hybrid DFT (HSE06) predicts that the scandium–scandium complex (Sc_{Zr}–Sc_{Zr}) in m-ZrO2 (charge -1, spin 1/2, about C1 symmetry, nucleus: Zr with 7 O at 2.05 to 2.24 Å, 2.24 Å from the atom with the most spin) (remark: this charge is never the stable one; the isotropic part lacks core polarization) has a ⁹¹Zr anisotropic hyperfine coupling constant b (A∥ = a + 2b) of 0.54 MHz.